| Crystal | Space group | System | Method | Mean transverse strain [%] |
|---|---|---|---|---|
| kotulskite (palladium monotelluride) | No. 194 | -0.75% strain applied along the [0001] axis | r2SCAN | 0.242 |